DFT results

Within r²SCAN, Mg5PdIn6 in #71 is found to have a mean Bader charge on magnesium atoms of 1.47 e, a mean Bader charge on palladium atoms of -0.97 e and a mean Bader charge on indium atoms of -1.06 e.
Cs2MgZnAs2 in #72 was studied in r2SCAN+rVV10, where its mean Bader charge on cesium atoms equals 0.68 e, its mean Bader charge on magnesium atoms equals 1.58 e, its mean Bader charge on zinc atoms equals 0.49 e and its mean Bader charge on arsenic atoms equals -1.71 e.